First-principles data

NbPO5 (P4/nmm), +1.6% biaxial strain in the (100) plane by HSE06 hybrid DFT → theoretical minimum direct band gap 5.212 eV, strain energy Es 3.958 meV/atom, average of the two in-plane principal stresses (tension taken as positive) 3.118 GPa